Calculated properties

TiSnS3Se [Imm2] by r2SCAN+SOC → electronic density of states near the Fermi level (within about 0.4 eV) 0.145 states/eV per atom
Sc6PtTe2 [P31m], neutral vacancy on the scandium sublattice (12-fold site), 27 atoms/cell by PBEsol → electronic density of states near the Fermi level (within about 0.4 eV) 0.997 states/eV per atom